First-principles data

rev-vdW-DF2 run on clean Al(111), ordered monolayer of the thiol C7H8S (R-SH → RS* + ½ H2, R = benzyl), 3.63 molecules per nm², 1 per cell (remark: this kind of calculation missed its lab check; such tilts were far too large) finished: chain tilt angle from the surface normal = 46 °
rev-vdW-DF2 run on clean Re(0001), ordered monolayer of the carboxylic acid C9H18O2 (R-COOH → RCOO* + ½ H2, R = octyl), 3.81 molecules per nm², 1 per cell (remark: this kind of calculation missed its lab check; such tilts were far too large) finished: chain tilt angle from the surface normal = 51 °
rev-vdW-DF2 run on unmodified ZrO2(-111) in the monoclinic phase, ordered monolayer of the thiol C12H23F3S (R-SH → RS* + H*, R = 12,12,12-trifluorododecyl, H* on a surface anion), 2.25 molecules per nm², 1 per cell (remark: this kind of calculation missed its lab check; such tilts were far too large) finished: chain tilt angle from the surface normal = 66 °
rev-vdW-DF2 run on bare tetragonal SrTiO3(001), SrO-ended, ordered monolayer of the carboxylic acid C9H18O2 (R-COOH → RCOO* + H*, R = octyl, H* on a surface anion), 3.3 molecules per nm², 1 per cell (remark: this kind of calculation missed its lab check; such tilts were far too large) finished: chain tilt angle from the surface normal = 55 °
rev-vdW-DF2 run on clean Ir(111), ordered monolayer of the sulfonic acid C18H38O3S (R-SO3H → RSO3* + ½ H2, R = octadecyl), 5.24 molecules per nm², 1 per cell (remark: this kind of calculation missed its lab check; such tilts were far too large) finished: chain tilt angle from the surface normal = 19 °
rev-vdW-DF2 run on clean anatase TiO2(101) surface, ordered monolayer of the sulfonic acid C4H10O3S (R-SO3H → RSO3* + H*, R = butyl, H* on a surface anion), 2.58 molecules per nm², 1 per cell (remark: this kind of calculation missed its lab check; such tilts were far too large) finished: chain tilt angle from the surface normal = 79 °
rev-vdW-DF2 run on clean RuAl(110) surface, ordered monolayer of the alkyne C14H26 (R-C≡CH → RCC* + ½ H2, R = dodecyl), 3.99 molecules per nm², 1 per cell (remark: this kind of calculation missed its lab check; r2SCAN+rVV10's magnetism here may be an artefact; such tilts were far too large) finished: chain tilt angle from the surface normal = 44 °
rev-vdW-DF2 run on clean TiN(100) surface, ordered monolayer of the phosphonic acid C6H6F9O3P (R-PO(OH)2 → RPO3H* + ½ H2, R = 1H,1H,2H,2H-perfluorohexyl), 2.8 molecules per nm², 1 per cell (remark: this kind of calculation missed its lab check; such tilts were far too large) finished: chain tilt angle from the surface normal = 54 °
rev-vdW-DF2 run on clean Pt(111), ordered monolayer of the thiol C10H5F17S (R-SH → RS* + ½ H2, R = 1H,1H,2H,2H-perfluorodecyl), 3 molecules per nm², 1 per cell (remark: this kind of calculation missed its lab check; such tilts were far too large) finished: chain tilt angle from the surface normal = 47 °
rev-vdW-DF2 run on clean Ag(111), ordered monolayer of the phosphonic acid C12H24F3O3P (R-PO(OH)2 → RPO3H* + ½ H2, R = 12,12,12-trifluorododecyl), 4.63 molecules per nm², 1 per cell (remark: this kind of calculation missed its lab check; such tilts were far too large) finished: chain tilt angle from the surface normal = 37 °
rev-vdW-DF2 run on unpassivated θ-TaN(0001), Ta-terminated, ordered monolayer of the carboxylic acid C11H5F17O2 (R-COOH → RCOO* + ½ H2, R = 1H,1H,2H,2H-perfluorodecyl), 2.69 molecules per nm², 1 per cell (remark: this kind of calculation missed its lab check; such tilts were far too large; a carboxylate has bent over, and binds through its carbon too) finished: chain tilt angle from the surface normal = 50 °
rev-vdW-DF2 run on bare α-Al2O3(0001), ordered monolayer of the phosphonic acid C11H26NO3P (R-PO(OH)2 → RPO3H* + H*, R = 11-aminoundecyl, H* on a surface anion), 2.56 molecules per nm², 1 per cell (remark: this kind of calculation missed its lab check; such tilts were far too large; protons moved, so the layer isn't quite the equation's product; includes a rearrangement of the surface) finished: chain tilt angle from the surface normal = 64 °